First-principles data

Within DFT (r2SCAN), HgScTe (P4/nmm, #129) is found to have an enthalpy of formation of -0.80 eV/atom. Mo3Si2 (P4/mbm) was studied in DFT (r2SCAN), where its density equals 8.03 g/cm3, its atomization energy per atom equals 5.50 eV/atom and its total density of states (TDOS) at E_F equals 0.586 per eV per atom. In the lab, Mo3Si2 (tetragonal, I4/mcm) shows a density of 8.08 g/cm³ (theoretical density).